First-principles data

In experiments on unstrained AgInTe2 (chalcopyrite, I-42d), the density is 6.12 g/cm³ (X-ray). When trigonal silver indium telluride (AgInTe2) [P3m1] (biaxial ε_∥ = -0.8%, (0001) plane) is calculated with DFT-PBEsol, the unit-cell edge length a is 4.522 Å, the unit cell dimension c is 7.431 Å, the crystal density is 6.030 g/cc, the average nearest-neighbor distance ⟨d_NN⟩ is 2.730 Å, the shortest Te–X distance (X in the first shell) is 2.684 Å and the distance from Te to its farthest first-shell neighbor is 2.898 Å.
When hexagonal Eu-Pd-Cu-Zn compound Eu4PdCuZn2 [P-6m2] is calculated with r2SCAN+D3(BJ) (remark: doubtful), the electronic DOS in a window of about ±0.2 eV centered on the Fermi energy is 0.889 states/eV per atom.